{"formula": "gaseous AlH2(OtBu)", "case": "name: (tert-butoxo)dihydridoaluminium", "xc": "binary-encounter-Bethe (BEB) theory on Hartree-Fock orbitals with an ωB97M-V threshold", "remark": "not checked against measurements", "peak total electron-impact ionisation cross-section [Å²]": 15.3, "incident electron energy at maximum ionization cross section [eV]": 75}
{"formula": "gaseous Pb(OH)4", "case": "name: tetrahydroxolead", "xc": "binary-encounter-Bethe (BEB) theory on Hartree-Fock orbitals with an ωB97M-V threshold", "remark": "not checked against measurements; too low, as an outer core shell is left out", "peak total electron-impact ionisation cross-section [Å²]": 9.85, "incident electron energy at maximum ionization cross section [eV]": 92}
{"formula": "gaseous triazole", "case": "name: 1,2,4-triazole", "xc": "binary-encounter-Bethe (BEB) theory on Hartree-Fock orbitals with an ωB97M-V threshold", "peak total electron-impact ionisation cross-section [Å²]": 8.80}
{"formula": "gaseous BMe(PH3)", "case": "name: methyl(phosphine)boron", "xc": "binary-encounter-Bethe (BEB) theory on Hartree-Fock orbitals with an ωB97M-V threshold", "remark": "not checked against measurements; a ground state's spin is unsure", "peak total electron-impact ionisation cross-section [Å²]": 10.4, "incident electron energy at maximum ionization cross section [eV]": 62}